HSE06 gives substitutional gold on the cobalt site (Au_Co) in tetragonal dicobalt boride (#140) (substituted fraction x = 1/16) (remark: doubtful: the cell isn't fully relaxed) a density of states N(E) averaged over approximately E_F ± 0.4 eV of 0.186 states/eV per atom, a spin polarisation near the Fermi level of 13.66 %, a net spin magnetic moment per cell of 21.95 μ_B and a largest on-site spin moment of 1.918 μ_B.

r²SCAN gives substitutional rhodium on the cobalt site (Rh_Co) in monoclinic MnCoSn4 (#12) (substituted fraction x = 1/4) (remark: doubtful) a density of states N(E) averaged over approximately E_F ± 0.4 eV of 0.384 states/eV per atom, a spin polarisation near the Fermi level of 1.00 %, a net spin magnetic moment per cell of 0.390 μ_B and a largest on-site spin moment of 3.974 μ_B.

r²SCAN+rVV10 predicts that tetragonal Y8Cu3Au3Zn2 (#139) has a density of states N(E) averaged over approximately E_F ± 0.4 eV of 0.604 states/eV per atom and a ΔE_mix vs. P4/mmm Y4Au3Zn and P4/mmm Y4Cu3Zn of 0.219 meV per atom.

PBEsol gives a neutral silicon vacancy (V_Si) in rhombohedral Ta2RuCoSi2 (#166) (24 atoms/cell) a density of states N(E) averaged over approximately E_F ± 0.4 eV of 0.667 states/eV per atom.

PBEsol gives orthorhombic La2RhPtZn4 (#38) (remark: doubtful: it relaxed to a cell whose proportions differ from the given one's by over 8%) a density of states N(E) averaged over approximately E_F ± 0.4 eV of 0.504 states/eV per atom.

PBEsol predicts that monoclinic Pb2HgSnTe4 (#10) has a density of states N(E) averaged over approximately E_F ± 0.4 eV of 0.306 states/eV per atom.

OFR2 gives tetragonal Ca2Ni3ZnSi4 (#115) a density of states N(E) averaged over approximately E_F ± 0.4 eV of 0.444 states/eV per atom.

r²SCAN predicts that substitutional zirconium on the calcium site (Zr_Ca) (7-fold site) in hexagonal Ca5Ir3O12 (#189) (substituted fraction x = 1/10) (remark: doubtful: the average over energy may be far from the value at the Fermi level itself, and can even change the other way) has a density of states N(E) averaged over approximately E_F ± 0.4 eV of 0.456 states/eV per atom.

OFR2 predicts that hexagonal Fe3Al2Si (#194) has a density of states N(E) averaged over approximately E_F ± 0.4 eV of 0.479 states/eV per atom, a spin polarisation near the Fermi level of -43.18 % and a largest on-site spin moment of 1.579 μ_B.

HSE06 predicts that tetragonal Ca2PtZn3Ga4 (#115) (remark: doubtful) has a density of states N(E) averaged over approximately E_F ± 0.4 eV of 0.324 states/eV per atom.

HISS gives MgZr6Sn (P-6m2) a density of states N(E) averaged over approximately E_F ± 0.4 eV of 0.544 states/eV per atom.

HSE06 predicts that Co5NiAl6 (Immm) has a density of states N(E) averaged over approximately E_F ± 0.4 eV of 0.304 states/eV per atom, a spin polarisation near the Fermi level of -5.69 % and a largest on-site spin moment of 1.145 μ_B.

HSE06 gives W substituting for Sn in RuSn2 (I4/mcm) (1 in 16) a density of states N(E) averaged over approximately E_F ± 0.4 eV of 0.407 states/eV per atom.

MS0 predicts that rhombohedral InGa4P2Sb3 (#160) has a density of states N(E) averaged over approximately E_F ± 0.4 eV of 0.038 states/eV per atom.

LDA gives monoclinic CoNiAgSb4 (#12) a density of states N(E) averaged over approximately E_F ± 0.4 eV of 0.546 states/eV per atom.

TASK gives a neutral platinum vacancy (V_Pt) in orthorhombic Mg2PtPd (#65) (32 atoms/cell) a density of states N(E) averaged over approximately E_F ± 0.4 eV of 0.235 states/eV per atom.

HSE06 gives hexagonal ZrPt3Al2 (#194) a density of states N(E) averaged over approximately E_F ± 0.4 eV of 0.313 states/eV per atom.

PBEsol predicts that substitutional copper on the cobalt site (Cu_Co) in tetragonal UCo2Ge2 (#139) (substituted fraction x = 1/10) has a density of states N(E) averaged over approximately E_F ± 0.4 eV of 1.719 states/eV per atom and a largest on-site spin moment of 1.566 μ_B.

BLYP predicts that orthorhombic Pd8AuIn2 (#71) has a density of states N(E) averaged over approximately E_F ± 0.4 eV of 0.573 states/eV per atom.

HSE06+D3(BJ) predicts that a neutral S vacancy (site 3 of 4) in WVS2Se2 (P3m1) (36-atom cell) (remark: doubtful: the run may have ended in a false, metastable or unconverged electronic or spin state) has a density of states N(E) averaged over approximately E_F ± 0.4 eV of 0.078 states/eV per atom, a spin polarisation near the Fermi level of -5.81 %, a net spin magnetic moment per cell of 4.204 μ_B and a largest on-site spin moment of 1.161 μ_B.

HSE06 predicts that trigonal Mg3Y3AuAgCu (#143) has a density of states N(E) averaged over approximately E_F ± 0.4 eV of 0.663 states/eV per atom.

HSE06 gives substitutional ruthenium on the cobalt site (Ru_Co) (site 1 of 2) in G-phase Ti6Co7Al16 (substituted fraction x = 1/7) a density of states N(E) averaged over approximately E_F ± 0.4 eV of 0.313 states/eV per atom, a spin polarisation near the Fermi level of -9.06 %, a net spin magnetic moment per cell of 7.282 μ_B and a largest on-site spin moment of 1.103 μ_B.

r²SCAN+D3(BJ)+SOC gives a neutral tungsten vacancy (V_W) (next to 3 Ta and 5 W) in trigonal TaW4Mo (#164) (36 atoms/cell) a density of states N(E) averaged over approximately E_F ± 0.4 eV of 0.438 states/eV per atom.

PBEsol predicts that a neutral bismuth vacancy (V_Bi) in trigonal YIrBi (#157) (27 atoms/cell) has a density of states N(E) averaged over approximately E_F ± 0.4 eV of 0.477 states/eV per atom.

HSE06 predicts that Pt2Si (I4/mmm) has a density of states N(E) averaged over approximately E_F ± 0.4 eV of 0.220 states/eV per atom.

rVV10 gives Ta substituting for In (6-fold site) in In3Se4 (R-3m) (8.33% Ta) a density of states N(E) averaged over approximately E_F ± 0.4 eV of 0.409 states/eV per atom.

r²SCAN gives orthorhombic ZrNbFe2P2 (#31) a density of states N(E) averaged over approximately E_F ± 0.4 eV of 0.584 states/eV per atom, a Hill shear modulus of 139.7 GPa, an E_Hill of 350.0 GPa, a ΔE_mix vs. Pnma ZrFeP and Pnma NbFeP of 6.622 meV per atom, a Poisson's ratio (Voigt–Reuss–Hill average) of 0.252 and a polycrystalline P-wave velocity of 7.490 km/s.

HSE06 gives substitutional fluorine on the oxygen site (F_O) (site 6 of 7) in rhombohedral K3Na3Nb8P5O35 (#155) (substituted fraction x = 1/35) (remark: doubtful: the average over energy may be far from the value at the Fermi level itself, and can even change the other way) a density of states N(E) averaged over approximately E_F ± 0.4 eV of 0.117 states/eV per atom.

BEEF-vdW predicts that tetragonal Sr3CaAg8Al8 (#107) has a density of states N(E) averaged over approximately E_F ± 0.4 eV of 0.522 states/eV per atom.

HSE06 predicts that a neutral Te-on-Sc antisite (next to 1 Se, 2 Si and 3 Te) in Sc6Si2Te3Se (P-1) (36-atom cell) has a density of states N(E) averaged over approximately E_F ± 0.4 eV of 0.283 states/eV per atom.

r²SCAN+SOC predicts that neutral antisite tellurium on the tungsten sublattice (Te_W) in monoclinic NbWS3Te (#6) (36 atoms/cell) has a density of states N(E) averaged over approximately E_F ± 0.4 eV of 0.382 states/eV per atom.

PBEsol predicts that substitutional hafnium on the scandium site (Hf_Sc) (site 1 of 3) in rhombohedral Sc3MnS6 (#146) (substituted fraction x = 1/9) (remark: doubtful: the average over energy may be far from the value at the Fermi level itself, and can even change the other way) has a density of states N(E) averaged over approximately E_F ± 0.4 eV of 0.245 states/eV per atom.